First-principles data

Calculations on Pt5Ag in P-62m with DFT (PBEsol) yield a density of states within about 0.2 eV of the Fermi level of 1.596 states/eV per atom, a shear modulus (Hill average) of 60.12 GPa, a Young's modulus (Hill average) of 166.7 GPa, an elastic constant C11 of 347.9 GPa, an elastic constant C12 of 204.6 GPa and an elastic constant C13 of 183.4 GPa. Calculations on B3 Cr2 in #63 with OFR2 yield a density of states within about 0.2 eV of the Fermi level of 0.625 states/eV per atom. With r2SCAN+D3(BJ), we obtain for NbSn2Te6 in C2/m a density of states within about 0.2 eV of the Fermi level of 0.452 states/eV per atom. With MVS, we obtain for Pd3 V1 in #194 (+1.5% isotropic strain within the (0001) plane) a density of states within about 0.2 eV of the Fermi level of 0.898 states/eV per atom, a spin polarisation near the Fermi level of 65.47 % and a largest spin moment on one atom of 1.510 μB. Calculations on Mo5 Ta1 Ti1 in #42 with DFT (PBEsol) yield a density of states within about 0.2 eV of the Fermi level of 0.787 states/eV per atom. Calculations on C1 Fe2 Sn1 W1 in #123 (-2% isotropic strain within the (001) plane) with mBEEF yield a density of states within about 0.2 eV of the Fermi level of 0.537 states/eV per atom, a spin polarisation near the Fermi level of -57.19 % and a largest spin moment on one atom of 2.069 μB. With DFT (PBEsol), we obtain for Ni2Co3Ru5 in Amm2 (Amm2 order with 30% unlike pairs) (remark: doubtful: the average over energy may be far from the value at the Fermi level itself, and can even change the other way) a density of states within about 0.2 eV of the Fermi level of 1.294 states/eV per atom. With WC, we obtain for Fe3 Mg1 O4 in #221 (moments aligned ↑↑↓) a density of states within about 0.2 eV of the Fermi level of 1.178 states/eV per atom, a spin polarisation near the Fermi level of -7.34 %, a largest spin moment on one atom of 3.360 μB and an energy relative to the parallel start of 188.8 meV per Fe atom. Calculations on Ge1 Ni2 in #194 with DFT (PBEsol) yield a density of states within about 0.2 eV of the Fermi level of 0.604 states/eV per atom. Calculations on Co1 Fe1 in #67 with WC yield a density of states within about 0.2 eV of the Fermi level of 1.137 states/eV per atom, a mean Fermi velocity of 2.757 10⁵ m/s, a spin polarisation near the Fermi level of -53.26 % and a largest spin moment on one atom of 2.422 μB. In the lab, Fe0.5Co0.5 (alloy) shows an ordered moment of 2.9 μB (for Fe, neutron diffraction). With DFT (LDA), we obtain for Cu8 Ga1 in #139 (+2% strain applied along the [001] axis) a density of states within about 0.2 eV of the Fermi level of 0.315 states/eV per atom. Calculations on Cu1 Ga3 La1 in #107 (+2% strain applied along the [110] axis) with DFT (LDA) yield a density of states within about 0.2 eV of the Fermi level of 0.356 states/eV per atom. Calculations on Mn3Ge in Pm-3m (-3% uniaxial strain along [001]) with TM yield a density of states within about 0.2 eV of the Fermi level of 1.002 states/eV per atom, a mean Fermi velocity of 2.092 10⁵ m/s, a spin polarisation near the Fermi level of 39.71 % and a largest spin moment on one atom of 1.842 μB. In experiments on unstrained Mn3Ge (D0_19, P63/mmc), the ordered moment is 2.4 μB (for Mn, 77 K, composition Mn3.4Ge). Calculations on Co4 N1 Ni4 in #139 with DFT (r2SCAN) yield a density of states within about 0.2 eV of the Fermi level of 0.885 states/eV per atom, a spin polarisation near the Fermi level of -77.90 % and a largest spin moment on one atom of 1.704 μB. Calculations on CuSnS3 in R-3 with DFT (LDA) yield a density of states within about 0.2 eV of the Fermi level of 0.693 states/eV per atom. With DFT (LDA), we obtain for TaNbRu2Co2 in Imm2 a density of states within about 0.2 eV of the Fermi level of 1.361 states/eV per atom.